First-principles data

Task: estimate the HSE06 hybrid DFT result for tetragonal Au2 Ba1 Br8 (I422, tetragonal).
Answer: calculated smallest direct gap 1.77 eV, calculated fundamental gap including spin–orbit effects 1.60 eV and calculated minimum direct band gap with spin-orbit coupling 1.77 eV

Q: What does HSE06 hybrid DFT give for Sr3Sc2IrO9 (P-3m1)?
A: The calculated smallest direct gap is 1.66 eV.